Compound  System  Functional  Remark  Log10 of the uptake rate on Ru(0001) over that on SiO2 (150 °C)
bare Ru(0001) vs. a-SiO2 (4.1 OH/nm²)  initial uptake of (ethylcyclopentadienyl)(pyrrolyl)ruthenium after the inhibitor acetic acid (100 Pa; a full layer wherever it stays), precursor at 10 Pa  transition-state theory on optB88-vdW//r2SCAN+rVV10 (no better than guessing on published processes)  r2SCAN+rVV10 missed its lab check on sticking probabilities; first steps on ideal surfaces, not a film's selectivity; one patch of a glass that a learned potential made; the slab has a lower form; this approach missed its lab check on selectivity; uptake on Ru(0001) is rough; uptake on SiO2 is rough  -44.3